{"formula": "In3AlP2Sb2", "sg": "Pm", "xc": "MACE-MPA-0 (machine-learned potential)", "formation energy [eV/atom]": -0.21}
{"formula": "Rb₂NaAsBr₂Cl₄", "sg": "No. 139", "xc": "PET-MAD-S 1.6 (machine-learned potential)", "volume per atom [Å3/atom]": 29.7}
{"formula": "La₄SnSe₃", "sg": "No. 139", "xc": "r²SCAN", "volume per atom [Å3/atom]": 30.5}
{"formula": "Ta2Si", "sg": "P-3m1", "case": "-2% biaxial strain in the (10-10) plane", "xc": "HSE", "density of states within about 0.2 eV of the Fermi energy [states/eV per atom]": 0.277, "avg. Fermi velocity vF [10⁵ m/s]": 5.642, "ΔE vs. the undeformed cell [meV per atom]": 5.225, "mean in-plane stress (negative in compression) [GPa]": -2.932}
{"formula": "In₄Al₃P₆Sb", "sg": "No. 8", "xc": "PET-OMAD-S (machine-learned potential)", "bulk modulus B [GPa]": 67}
{"formula": "rhombohedral BiFeO₃", "case": "uniaxial [0001] strain of -1%", "xc": "DD-PBE0", "calculated Eg [eV]": 2.02}
{"formula": "TaPd2", "sg": "Immm", "case": "-1.5% biaxial strain in the (100) plane", "xc": "r²SCAN", "minimum optical phonon frequency ω_min at the Γ point (imaginary modes negative) [cm^-1]": 121.9}
{"formula": "CaO2", "sg": "Cmcm", "case": "-1.5% biaxial strain in the (001) plane", "observed": "unstrained CaO2 (I4/mmm): density 3.23 g/cm³", "xc": "HSE", "lattice parameter a [Å]": 4.538, "lattice parameter b [Å]": 8.009, "lattice parameter c [Å]": 4.616, "mass density [g cm⁻³]": 2.854, "average distance from each atom to its closest neighbor [Å]": 1.765, "shortest Ca–neighbor distance in the first coordination shell [Å]": 2.336}